Simulation summary

amorphous SiO₂ on (2̄01) β-Ga₂O₃, O atom (bonded to 4 Ga at 1.88 to 2.13 Å; 6.1 Å into the β-Ga2O3 from the interface) in a stack
functional: HSE06 hybrid DFT
remark: one small model of the interface
q_O (IAO, ground state): -0.74 e

Al(dmap)(CH3)2 adsorbed on Al-terminated θ-CuAl2(001) precovered with 10.9 O per nm², 1.83 nm² cell, dmap: 1-dimethylamino-2-propoxide
functional: r2SCAN+rVV10//rev-vdW-DF2
remark: the same calculation in rev-vdW-DF2 missed its lab check on clean surfaces; the surface itself rearranges; the layer rearranges into a lower form than its reference
Ead (negative = bound): -3.13 eV
shift in adsorption energy vs. the clean surface (positive if weaker): -1.34 eV

bare amorphous InGaZnO₄ substrate, intact adsorbed MoF6, at a coverage of 0.86/nm²
functional: r2SCAN on r2SCAN+rVV10 geometries
remark: one small patch, and a learned potential made the glass; partly dissociated, with a bond stretched by over 18%; a bond of the surface opens
vacuum-level shift upon adsorption (vs. the adsorbate-free surface): 0.38 eV

an O vacancy near the interface of amorphous SiO2 on amorphous InGaZnO4 (model 2), 2.1 Å into the amorphous InGaZnO4 from interface 2, total charge +2, reaction: H in the O vacancy + H on a nearby anion → the vacancy + H2
functional: r2SCAN + transition-state theory with a kT/h prefactor
remark: one path at one site in one model; not checked against measurements
log₁₀ of the forward reaction rate (s⁻¹) including zero-point energy at 125 °C: 2.5
log₁₀ of the forward reaction rate (s⁻¹) including zero-point energy at 400 °C: 7.0

amorphous Si3N4 with 4.3 NH2 and 4.3 NH per nm², reaction NH2* + PhSH → SPh* + NH3 (PhSH = benzenethiol), 1.16 nm² cell
functional: rev-vdW-DF2//r2SCAN+rVV10
remark: r2SCAN+rVV10 missed its lab check on barriers; a lower path may exist; its edge-sharing tetrahedra may be unusually reactive; one patch of a glass that a learned potential made; the slab has a lower form
transition-state energy relative to the adsorbed state: 0.89 eV
ΔETS (vs. separated reactants): 0.13 eV

C at the Σ27 (115)[1-10] symmetric tilt grain boundary in fcc Cu, interstitial solute, areal density 3.01 nm⁻²
functional: r2SCAN meta-GGA
remark: may depend on the cell's size; the solute changed the boundary's structure
d_min(C-Cu): 2.03 Å
closest C-C approach: 2.53 Å
Bader charge of the C solute: -0.94 e
solute-induced expansion normal to the boundary (relative to the clean boundary): 0.39 Å

the Σ29 (520)[001] symmetric tilt grain boundary in rock-salt TiN
functional: RPBE
remark: not checked against measurements
W_sep: 1.53 J/m2

amorphous SiO₂ after drying, with exposed, strained Si and a free OH coverage of 1.4 per nm², MoCl5 adsorbed on a full inhibitor layer of butanethiol (bound by BuSH → C4H9S* + H*; 0.7 per nm²), simulation cell cross-section 1.45 nm²
functional: r2SCAN+rVV10
remark: one patch of a glass that a learned potential made; the slab has a lower form
shortest distance from the molecule's Cl to an inhibitor's H: 2.39 Å
d(Cl_ads–H_surf), shortest: 2.21 Å
d(Mo_ads–O_surf), shortest: 2.27 Å
precursor Mo height relative to the top of the undisturbed layer (highest heavy atom): 0.7 Å
Q_Bader(adsorbate): -0.05 e

gas-phase dissociation GeMeBr3 → GeMeBr2 + Br
functional: ωB97M-V//ωB97X-D3(BJ)
remark: not checked against measurements
bond cleavage energy at 0 K: 3.26 eV

Si(001)-(2×1)-Cl surface with the in-plane lattice strained −3.0% from its unstrained value, reaction Ge (second layer) + Si (top layer) → Ge (top layer) + Si (second layer) (direct exchange between the top two layers; the two bonded atoms swap places directly, with no adatom or vacancy to help), periodic surface cell, 2.22 nm²
functional: rev-vdW-DF2//r2SCAN+rVV10
remark: not checked against measurements
reaction energy ΔE: 0.31 eV

complex of S with a Si dangling bond (back-bond atoms: Ge, O, Si) near the interface of HfO₂/SiO₂ on Si₀.₇₅Ge₀.₂₅(001) held at the in-plane lattice constant of Si, 0.6 Å into Si₀.₇₅Ge₀.₂₅ from interface 1 (top (001) face of Si₀.₇₅Ge₀.₂₅, in contact with SiO₂)
functional: HSE06 hybrid DFT
remark: one site in one model; the site was built around H, so may be tight; a lower structure may be missing; the passivant also bonds to other atoms; the defect moves or rebonds away from this site; not checked against measurements
Eb(S) at constant q = +1 (vs. free S atom, Eb > 0 means bound): 3.56 eV
binding energy relative to an isolated S atom (positive if bound) with the Fermi level at the valence band maximum of Si₀.₇₅Ge₀.₂₅: 3.56 eV

isolated neutral Li–Cr diatomic system, state: lowest found, energy reference: free atoms
functional: scalar-relativistic PBE0
remark: not checked against measurements
interaction potential at an internuclear distance of 0.07 Å: 9108.0 eV
interaction potential at an internuclear distance of 0.1 Å: 5382.0 eV
interaction potential at an internuclear distance of 0.125 Å: 3791.8 eV
interaction potential at an internuclear distance of 0.15 Å: 2809.4 eV
interaction potential at an internuclear distance of 0.2 Å: 1679.4 eV
interaction potential at an internuclear distance of 0.25 Å: 1064.3 eV

layer of CH₃O adsorbed on the molybdenum/silicon-terminated (110) face of tetragonal-phase MoSi₂, cell cross-section 1.25 nm^2
functional: r2SCAN+rVV10//rev-vdW-DF2
remark: not checked against measurements
coverage-dependent average formation energy per adsorbate, θ = 0.8 nm⁻², relative to CH₄, H₂O and H₂ in the gas phase: 0.29 eV
coverage-dependent average formation energy per adsorbate, θ = 2.4 nm⁻², relative to CH₄, H₂O and H₂ in the gas phase: 0.33 eV
coverage-dependent average formation energy per adsorbate, θ = 4.0 nm⁻², relative to CH₄, H₂O and H₂ in the gas phase: 0.39 eV
coverage-dependent average formation energy per adsorbate, θ = 5.6 nm⁻², relative to CH₄, H₂O and H₂ in the gas phase: 0.44 eV
coverage-dependent average formation energy per adsorbate, θ = 6.4 nm⁻², relative to CH₄, H₂O and H₂ in the gas phase: 0.48 eV
coverage-dependent average formation energy per adsorbate, θ = 7.2 nm⁻², relative to CH₄, H₂O and H₂ in the gas phase: 0.50 eV

OH-terminated amorphous HfO₂ (6.7 OH nm⁻²), band of the antisymmetric Hf-O stretch of OH bonded to two Hf (one mode per cell), supercell cross-section 1.2 nm²
functional: DFT (PBEsol)
remark: such values missed their lab check in r2SCAN+rVV10; one small patch, and a learned potential made the glass; less sure, as it couples to atoms that were held
harmonic wavenumber: 623 cm^-1

Zr₅GeSb₃ (#193), r2SCAN-optimized geometry
functional: LAK + Boltzmann transport with a constant mean free path
remark: the same calculation in r2SCAN missed its lab check
apparent charge-carrier density from the modulus of the mean Hall constant at 295 K: 0.472 ×10²² cm⁻³
ratio of Hall mobility to mean free path (in nm) at 295 K: 5.17 cm²/(V s)

Mg₂Hg (#62), r2SCAN-relaxed structure, b < a < c
functional: HSE06 hybrid DFT
mean Fermi velocity vF: 11.3 ×10⁵ m/s

(100) surface of β-ZrF₄, reaction Zr* + THF(g) → Zr(THF)* at a top Zr atom (originally bonded to 6 F), 1.54 nm^2 surface supercell
functional: r2SCAN+rVV10
remark: not checked against measurements
reaction energy for uptake of the ligand: -1.66 eV

pristine W(110), reaction Zr(NMe2)4 → C8H23N4Zr* + H* (by C-H scission; Zr(NMe2)4 = tetrakis(dimethylamido)zirconium) at a full inhibitor layer of acetylacetone (enol) (bound by Hacac → C5H7O2* + ½ H2; 2.7 per nm²), less one molecule per cell,, simulation cell cross-section 1.48 nm²
functional: r2SCAN+rVV10
remark: not checked against measurements
ΔETS (vs. separated reactants): -0.63 eV
transition-state energy relative to the adsorbed state: 0.28 eV
change in transition-state energy on inhibition, inhibited minus uninhibited, most favourable site on each surface: 3.15 eV
reaction energy to the adsorbed products, relative to the separated reactants: -1.76 eV

isolated neutral Zr–Lu diatomic system, state: lowest found, energy reference: free atoms
functional: scalar-relativistic r2SCAN
remark: not checked against measurements; r2SCAN's free Zr atom has a configuration that isn't the lowest in CCSD(T)
interaction potential at an internuclear distance of 1.8 Å: 4.243 eV
interaction potential at an internuclear distance of 2 Å: 0.697 eV
interaction potential at an internuclear distance of 2.2 Å: -0.760 eV
interaction potential at an internuclear distance of 2.4 Å: -1.559 eV

Pca2₁ HfO₂ with 12.5% Y on cation sites and 6.25% F on anion sites, zero pressure, one Hf₂₈Y₄O₆₀F₄ SQS
functional: r2SCAN+rVV10
remark: not checked against measurements
unit-cell edge length a: 5.258 Å
unit-cell dimension along the b axis: 5.064 Å
lattice parameter c: 5.100 Å

Si(001)-2×1 with adsorbed H on all spectator sites, band of the antisymmetric deformation of SiH3 bonded to Ge (2 modes per cell) at the reacting site after the step SiH3Cl(g) → SiH3* + Cl* (at neighbouring atoms of two dimers in one row (bare Ge and bare Ge)), supercell cross-section 2.4 nm²
functional: r2SCAN+rVV10
remark: not checked against measurements; this method's intensities are noisy on Si and Ge, and weak ones by twofold or more; the product may have lower forms
absolute IR intensity A per cell (E-field perpendicular to the surface): 2.9 km/mol

Sn(OH)₃–OSn(OH)₃ + H2O (aqueous Sn–O cleavage, SnO₂ cluster model), no further explicit waters, etchant at 1 mol/L, hydrolysis
functional: ωB97M-V/SMD//B3LYP-D4
remark: this method missed its lab check; the change with temperature is unreliable; the metal has fewer neighbors than in many solids, so may react far more easily than its film; the metal may hold too few waters; ωB97M-V's barriers on metals are below measured ones; forms with a further bridge, which can be much lower, were left out
ΔG‡ at 80 °C (maximum rise in G from the reactants or any prior minimum): 37.8 kJ mol⁻¹
log10 k (Eyring, per bond, k in s⁻¹, 80 °C, pure water): 7.3
ΔG‡ at 160 °C (maximum rise in G from the reactants or any prior minimum): 40.0 kJ mol⁻¹
log10 k (Eyring, per bond, k in s⁻¹, 160 °C, pure water): 8.1

the gas-phase protolysis TaCl5 + H2O2 → Ta(OOH)Cl4 + HCl
functional: transition-state theory with Eckart tunneling on ωB97M-V//ωB97X-D3(BJ)
remark: this method missed its lab check on rates
log10 of the reaction efficiency k/k_coll at 100 °C in the high-pressure limit: -6.7
log10 of the reaction efficiency k/k_coll at 200 °C in the high-pressure limit: -6.3
log10 of the reaction efficiency k/k_coll at 300 °C in the high-pressure limit: -6.0
log10 of the reaction efficiency k/k_coll at 400 °C in the high-pressure limit: -5.7

nonpolar layered hexagonal AlN in which the layers are held flat and boron substitutes for 8.33% of the cations by filling neighboring basal layers in sequence, variable-cell relaxation to zero stress, Al₄₄B₄N₄₈ supercell
functional: r2SCAN+rVV10
cell volume normalized per cation site: 19.08 Å³
c/a ratio: 1.305

fcc-Ag STGB Σ11(332) (tilt axis [11̄0])
functional: PBEsol + Landauer transport
remark: the same calculation in r2SCAN missed its lab check
AR: 0.185 fΩ m²
average reflection probability R: 13.8 %
conductance per area from the Landauer formula: 0.7456 ×10¹⁵ S/m²

a 3-layer stack of InSe in AbbA CaaC AccA stacking, sites lettered from the bottom, anions in capitals
functional: rev-vdW-DF2
remark: not checked against measurements
calculated bandgap energy: 0.7 eV

Ru at the coincidence interface of Rh(111) with β-Si3N4(0001), one solute atom per 1.56 nm², matched at 25:3 surface cells, rotated by 30°, Si3N4 strained by 2% and 2%
functional: DFT (PBEsol)
remark: the same calculation in r2SCAN missed its lab check; an idealized interface, with no sites tried inside the Si3N4
Rice-Wang change in work of separation per solute atom, solute on the Rh fracture surface (negative if embrittling): -0.06 eV

Ge(110):H (1 H per top Ge), etch step (*Ge)(*GeH)GeF2 + HCl(g) → (*Ge)GeClF2 + *GeH2 (HCl breaking the Ge-Ge chain bond; once the site has reacted with 1 HF), supercell cross-section 1.36 nm²
functional: transition-state theory on r2SCAN+rVV10
remark: this method missed its lab check on barriers
log10 of the elementary-step rate per free surface site in s⁻¹ from the gas at p = 1 Torr and T = 25 °C: -17.0
log10 of the elementary-step rate per free surface site in s⁻¹ from the gas at p = 1 Torr and T = 250 °C: -8.6
log10 of the elementary-step rate per free surface site in s⁻¹ from the gas at p = 1 Torr and T = 600 °C: -3.9
decadic logarithm of the barrier-crossing rate constant in s⁻¹ from the adsorbed state at 25 °C: -11.7
decadic logarithm of the barrier-crossing rate constant in s⁻¹ from the adsorbed state at 250 °C: -1.5
decadic logarithm of the barrier-crossing rate constant in s⁻¹ from the adsorbed state at 600 °C: 4.0

the gas-phase dissociation SnF4(NH3) → SnF3(NH3) + F
functional: PBE0-D3(BJ)//ωB97X-D3(BJ)
remark: not checked against measurements
bond cleavage energy at 0 K: 4.61 eV

amorphous MgSiO3, reaction Si-O + HF → Si-F + H-O of one molecule with one Si-O bond, at one 1.59 Å bond picked for a low transition state, with the attacked Si bonded to 4 O, and the leaving O to 1 Si and 2 Mg at angles of 90° and 135° to the bond, with the molecule beside it, before it reacts
functional: r2SCAN+rVV10
remark: a learned potential made the glass; other bonds change too
net atomic charge on the attacked Si (Bader): 3.21 e
partial charge (Bader) on the leaving O: -1.58 e
net Bader charge on the reacting molecule's F: -0.81 e
q_Bader(transferred H): 0.71 e

Gd-substituted polar orthorhombic HfO₂ with Gd on 12.5% of cation sites and 3.12% of the O sites vacant to compensate it, single-domain (111) epitaxial film at +2% in-plane biaxial strain, single Hf₂₈Gd₄O₆₂ SQS, 1 ∥ long axis, 3 ∥ polarization defined relative to the fluorite phase
functional: r2SCAN+rVV10
remark: not checked against measurements; functionals disagree widely
d33,f (clamped film, out-of-plane): 7.95 pm/V

the gas-phase dissociative electron attachment e⁻ + SnOI → SnI + O⁻
functional: CCSD(T)//ωB97X-D3(BJ)
remark: not checked against measurements
thermodynamic threshold (T = 0 K): 1.93 eV